First-principles data

We ran DFT-r2SCAN on a vacancy of N next to interstitial H in wurtzite AlN (P63mc) (charge +2) (remark: the H fills the vacancy) and found that its average partial charge from Bader analysis of 3 aluminum atoms 2.0 Å away from the defect center is 2.36 e, its net Bader charge of one aluminum atom located 2.6 Å from the centre of the defect is 2.37 e, its average partial charge from Bader analysis of 3 nitrogen atoms 3.0 Å away from the defect center is -2.39 e, its net Bader charge of one aluminum atom located 3.0 Å from the centre of the defect is 2.40 e, its average partial charge from Bader analysis of 6 nitrogen atoms 3.1 Å away from the defect center is -2.39 e and its net Bader charge of one nitrogen atom located 3.2 Å from the centre of the defect is -2.40 e.

We ran DFT-r2SCAN on the (Ge_Al + H_i) complex in corundum (Al2O3) (charge -2) and found that its net Bader charge of one aluminum atom located 3.7 Å from the centre of the defect is 2.53 e and its net Bader charge of one oxygen atom located 4.2 Å from the centre of the defect is -1.68 e.